- Co11Pb5 [Pm-3m]: DFT-HSE06 net spin moment 1.16 μB per atom
- PuRu [Pm-3m], (110) surface, 4.7 Å film: mBEEF (remark: doubtful) net spin moment 2.22 μB per atom
- RuCoNiCu2Al5 [Amm2]: DFT-PBEsol net spin moment 0.01 μB per atom
- Ni$_{6}$PtPdCo$_{2}$Fe$_{6}$ [No. 42]: GAM net spin moment 1.63 μB per atom